crystal  space group  theory  MLIP-relaxed volume (no DFT relaxation) [Å3/atom]  E<sub>f</sub> (MLIP energy and geometry, not DFT-relaxed) [eV per atom]  MLIP energy above competing phases (MLIP-relaxed structure, no DFT relaxation) [meV per atom]
Zr<sub>2</sub>OsZn  Fm-3m, no. 225  a learned potential, on a structure that the potential relaxed and DFT didn't  17.86  -0.383  62
Pt4InSn  Pmc21  a learned potential, on a structure that the potential relaxed and DFT didn't  16.42  -0.429  50
Ti<sub>4</sub>Pt<sub>3</sub>Be<sub>5</sub>  Amm2, no. 38  a learned potential, on a structure that the potential relaxed and DFT didn't  12.68  -0.588  63
CrTiTe<sub>2</sub>  P-3m1, no. 164  a learned potential, on a structure that the potential relaxed and DFT didn't  22.28  -0.459  139
NiZnAs  F-43m, no. 216  a learned potential, on a structure that the potential relaxed and DFT didn't  14.71  -0.283  11